Simulation summary

- TiNbMoCu (F-43m), +0.5% biaxial strain in the (001) plane: PET-MAD-S 1.6 (machine-learned potential) volume per atom 15.4 Å3/atom
- Zn3CoN (P4/mmm), -1% uniaxial strain parallel to [001]: SCAN+rVV10 volume per atom 12.2 Å3/atom